adsorbate-free Mo(110) against model SiOCH (methylated a-SiO2, 2.8 Si-bound CH3 and 1.4 OH per square nanometre), initial uptake of tricarbonyl(trimethylenemethane)ruthenium after the inhibitor bis(dimethylamino)dimethylsilane (100 Pa; a full layer wherever it stays), precursor pressure at the surface 10 Pa by transition-state theory on r²SCAN+rVV10 (no better than guessing on published processes) (remark: this method missed its lab check on sticking probabilities; first steps on ideal surfaces, not a film's selectivity; one patch of a glass that a learned potential made; the limits are for a further step that takes 1 s or no time; the slab may have a lower form; this approach missed its lab check on selectivity; uptake on Mo(110) may be too high; uptake on SiOCH may be too high) => lower bound on log10(r_uptake on Mo(110) / r_uptake on SiOCH) at 150 °C 20.5, orders of magnitude by which uptake on Mo(110) is faster than on SiOCH at 150 °C, upper limit 21.8